| compound | space group | case | method | remark | isotropic ⁹¹Zr hyperfine coupling a [MHz] |
|---|---|---|---|---|---|
| monoclinic zirconium(IV) oxide | - | (Si_Zr + Hf_Zr) complex, charge -1, spin 1/2, about C1 symmetry, nucleus: Zr with 7 O at 2.03 to 2.31 Å, 2.93 Å from the atom with the most spin | DD-PBE0 on HSE06 geometries | the isotropic part is numerically unsure by about 3 MHz; the isotropic part lacks core polarization | -5.52 |
| ordered Hf0.5Zr0.5O2 | Pc | (H_i + Y_Hf) complex, polar orthorhombic phase, Hf and Zr in alternate (001) planes, charge -1, spin 1/2, about C1 symmetry, nucleus: Zr with 7 O at 2.10 to 2.30 Å and 1 H at 2.57 Å, with the most spin | PBEsol on HSE06 geometries | hardly checked against measurements for such a metal; this charge is never the stable one; much of the isotropic part may be the PAW potential's error; the isotropic part is numerically unsure by about 3 MHz; the orbital term is left out, and may be large; the isotropic part lacks core polarization | 17.2 |
| zirconium(IV) silicate | I41/amd | (Y_Zr + Y_Zr) complex, charge -1, spin 1/2, about Cs symmetry, nucleus: Zr with 8 O at 2.12 to 2.30 Å, 4.1 Å from the atom with the most spin | DFT-HSE06 | the isotropic part is numerically unsure by about 3 MHz; the isotropic part lacks core polarization | 1.51 |
| MgO | Fm-3m | Zr on Mg's site, charge +1, spin 1/2, about D4h symmetry, nucleus: Zr with 6 O at 2.10 to 2.18 Å, part of the defect and with the most spin | DD-PBE0 on HSE06 geometries | hardly checked against measurements for such a metal; much of the isotropic part may be the PAW potential's error; the isotropic part is numerically unsure by about 3 MHz; the orbital term is left out, and may be large; the isotropic part lacks core polarization | 171 |